Simulation summary

Y3PtAuAgIn3 (space group P3), neutral H interstitial, 27-atom cell, from the pure elements
functional: HSE06
remark: doubtful: it includes the strain energy of another functional's geometry
ΔE_f: -0.41 eV

Hf2 Se8 Ti1 Zr1 (space group P3m1, trigonal), neutral vacant selenium site (Va_Se) (site 6 of 8), 36-atom supercell, referenced to the pure elements
functional: r²SCAN+D3(BJ)
ΔE_f: 4.08 eV

Sn1 Zr2 (space group I4/mmm, tetragonal), neutral zirconium self-interstitial (Zrᵢ), supercell size: 27 atoms, chemical potential limit: Sn-rich
functional: HSE06
remark: doubtful: it includes the strain energy of another functional's geometry
ΔE_f: 6.07 eV

H2CuSeO5 (space group P-1), neutral O vacancy (site 5 of 5), 36-atom cell, from the pure elements
functional: HSE06
remark: doubtful: it includes the strain energy of another functional's geometry
ΔE_f: 0.97 eV

Al1 Ba1 F1 Si1 (space group P4/nmm, tetragonal), neutral vacant fluorine site (Va_F), 32-atom supercell, referenced to the pure elements
functional: rVV10
remark: doubtful: it includes the strain energy of another functional's geometry
ΔE_f: 5.65 eV

Mo2 Re1 Te8 V1 (space group Imm2, orthorhombic), neutral vacant tellurium site (Va_Te) (site 3 of 4), 24-atom supercell, referenced to the pure elements
functional: HSE06
remark: doubtful: it includes the strain energy of another functional's geometry
ΔE_f: 3.05 eV

Zn4SeTe3 (space group P-43m), neutral Zn interstitial, 32-atom cell, from the pure elements
functional: HSE06
remark: doubtful: it includes the strain energy of another functional's geometry
ΔE_f: 2.60 eV

Al3 Au1 Ca3 Ge2 (space group P31m, trigonal), neutral vacant aluminum site (Va_Al), 27-atom supercell, referenced to the pure elements
functional: LDA
remark: doubtful: it includes the strain energy of another functional's geometry
ΔE_f: 1.54 eV

Ge1 Se3 Sn1 (space group P2₁/c, monoclinic), neutral vacant germanium site (Va_Ge), 40-atom supercell, referenced to the pure elements
functional: rVV10
ΔE_f: 2.23 eV

Te2 Ti3 (space group I4/mmm, tetragonal), neutral vacant titanium site (Va_Ti) (10-fold site), supercell size: 45 atoms, chemical potential limit: Ti-rich
functional: r²SCAN+D3(BJ)
ΔE_f: 2.56 eV

La2 Mn1 N1 Zn1 (space group P4/mmm, tetragonal), neutral vacant zinc site (Va_Zn), 30-atom supercell, referenced to the pure elements
functional: PBEsol
ΔE_f: 0.84 eV

C1 V3 (space group Pmmn, orthorhombic), neutral vacant vanadium site (Va_V) (15-fold site), supercell size: 32 atoms, chemical potential limit: C-rich
functional: HSE06
remark: doubtful: it includes the strain energy of another functional's geometry
ΔE_f: 3.46 eV

Sn1 Zn2 Zr5 (space group Fmmm, orthorhombic), neutral vacant tin site (Va_Sn), 32-atom supercell, referenced to the pure elements
functional: HSE06
remark: doubtful: it includes the strain energy of another functional's geometry
ΔE_f: 3.79 eV

Ga2 Se1 Te1, neutral antisite gallium on the tellurium sublattice (Ga_Te) in a sheet, 32-atom supercell, referenced to the pure elements
functional: LDA
remark: doubtful: it includes the strain energy of another functional's geometry
ΔE_f: 2.27 eV

As5 In7 Sb2 (space group Immm, orthorhombic), neutral vacant antimony site (Va_Sb), 28-atom supercell, referenced to the pure elements
functional: r²SCAN
ΔE_f: 0.10 eV

SrPtO3 (space group Cmcm), neutral H interstitial, 30-atom cell, from the pure elements
functional: HSE06
remark: doubtful: it includes the strain energy of another functional's geometry
ΔE_f: 0.71 eV